Simulation summary

With GLLB-SC, we obtain for HfSiC2 (R3m) (on the lattice of TiSiC2) (remark: doubtful) a hole mass (harmonic mean over directions) of 1.220 m_e.
Experimentally, ZnS (F-43m) has a hole mass of 0.59 m_e (zincblende, 300 K), a shear modulus of 33 GPa (cubic, polycrystal, 293 K), a Young's modulus of 75 GPa (zincblende), a C11 of 102 GPa (sphalerite, single crystal, 298 K) and a C12 of 64.6 GPa (sphalerite, single crystal, 298 K). Calculations on zinc-blende ZnS (F-43m) with DFT (PBEsol) yield a hole mass (harmonic mean over directions) of 0.354 m_e, a shear modulus (Hill average) of 34.54 GPa, a Young's modulus (Hill average) of 90.58 GPa, an elastic constant C11 of 107.7 GPa and an elastic constant C12 of 65.97 GPa.
With DFT (PBEsol), we obtain for Li8Se3S (Pm-3m) a hole mass (harmonic mean over directions) of 0.586 m_e, a shear modulus (Hill average) of 28.38 GPa, a Young's modulus (Hill average) of 67.70 GPa, a highest zone-centre vibration of the computed cell of 477.8 cm⁻¹, an energy of mixing from Li2S and Li2Se in the Fm-3m structure of 4.608 meV/atom and a Poisson's ratio (Hill average) of 0.193.
Calculations on NaGaTe2 (I-42d) with DFT-LDA yield a hole mass (harmonic mean over directions) of 0.340 m_e.